First-principles data

the gas-phase reaction between WCl5 and GeH3 yielding WCl4 and GeH3Cl by abstraction was studied in ωB97X-D3(BJ), where its Hirshfeld charge on the W in the first product equals 0.48 e, its Ge-Cl distance (new bond in the second product) equals 2.15 Å, its Ge-Cl Mayer bond order (new bond in the second product) equals 1.01 and its Hirshfeld charge on the Ge in the second product equals 0.33 e.
the gas-phase abstraction WF6 + GeH3 → WF5 + GeH3F was studied in ωB97X-D3(BJ), where its Hirshfeld charge on the W in the first product equals 0.94 e, its Ge-F distance (new bond in the second product) equals 1.75 Å, its Ge-F Mayer bond order (new bond in the second product) equals 0.92 and its Hirshfeld charge on the Ge in the second product equals 0.41 e.